At the hybrid DFT (HSE06) level, Tl in place of Ge or Si at the interface of Ge on Si(110) (1.59×10¹⁴ per cm²) shows an interfacial segregation energy (Si bulk reference) of -0.36 eV, an interfacial segregation energy (Ge bulk reference) of 0.04 eV and a partitioning energy (bulk Ge minus bulk Si) of -0.40 eV.

At the hybrid DFT (HSE06) level, an interstitial fluorine atom at the interface of AlN grown on (0001)-oriented GaN (2.85 × 10¹⁴ atoms per square centimeter) shows an interfacial segregation energy relative to bulk GaN of -0.52 eV, an interfacial segregation energy relative to bulk AlN of 0.29 eV and an energy of partitioning from GaN into AlN of -0.81 eV.